Computed values

Compound & Symmetry & System & Theory & Remark & Result \\
\hline
In4AlPAs4 & I-4m2 & - & PET-OMAD-S (machine-learned potential) & without LO-TO splitting & highest Γ-point phonon frequency 343 cm⁻¹ \\
Te$_4$As$_3$PI$_4$ & #156 & uniaxial strain ε = +1.6% along [1-100] & rVV10 & - & calculated min. direct gap 0.866 eV \\
HgZn$_4$SeTe$_4$ & #8 & (001)-plane biaxial strain: +1.5% & PET-OMAD-S (machine-learned potential) & - & volume 28.3 A^3/atom \\
CuHg$_2$GaTe$_3$S & #8 & +3.6% (001) biaxial strain, out-of-plane dimension fixed & PET-OMAD-S+D3(BJ) (machine-learned potential) & without LO-TO splitting & highest Γ-point phonon frequency 271 cm⁻¹ \\
AuCoS$_2$ & #194 & - & HSE06 & - & volume 16.9 A^3/atom \\
Al$_4$NP$_2$Sb & #115 & - & LAK & - & enthalpy of formation -0.50 eV/atom \\
Mn$_2$CrSn & #216 & - & optB88-vdW & doubtful & enthalpy of formation 0.27 eV/atom \\
Pd$_9$AlSn$_2$ & #164 & - & WC & - & calculated bandgap 0.00 eV \\